Simulation summary

| formula | symmetry | system | method | remark | result |
|---|---|---|---|---|---|
| hexagonal close-packed La | - | under biaxial strain of +0.8% in the (0001) plane | TPSS | doubtful | mean Fermi velocity 3.419 10⁵ m/s |
| L10 NiCu | P4/mmm | - | DFT (PBE) | - | mean Fermi velocity 2.691 10⁵ m/s |
| RuPtPdNi | Pmmm | +1.5% shear, axes [001] and [010] | DFT (PBE) | doubtful | mean Fermi velocity 3.025 10⁵ m/s |
| hexagonal close-packed Ru | - | - | DFT (PBEsol) | doubtful | mean Fermi velocity 6.574 10⁵ m/s |
| Sn | Cmmm | - | DFT (r2SCAN) | - | mean Fermi velocity 13.49 10⁵ m/s |
| Ge2SiC | P3m1 | - | DFT-LDA | - | mean Fermi velocity 4.753 10⁵ m/s |
| ordered TiSi0.5Ge0.5 | C2/m | under biaxial strain of -1% in the (001) plane | revPBE | doubtful | mean Fermi velocity 3.729 10⁵ m/s |
| ordered In0.5Ga0.5Bi | P-4m2 | - | DFT-LDA | - | mean Fermi velocity 6.335 10⁵ m/s |
| L11 PtCu | R-3m | - | DFT (PBEsol) | - | mean Fermi velocity 7.489 10⁵ m/s; energy relative to the Amm2 structure -233.5 meV/atom |
| HfC | P63/mmc | - | rev-vdW-DF2 | doubtful | mean Fermi velocity 4.600 10⁵ m/s |
| PdAu | R-3m | +2.4% uniaxial strain along [1-100] | DFT (r2SCAN) | - | mean Fermi velocity 5.180 10⁵ m/s |
| InGaNAs | R3m | - | DFT (PBEsol) | doubtful | mean Fermi velocity 3.497 10⁵ m/s |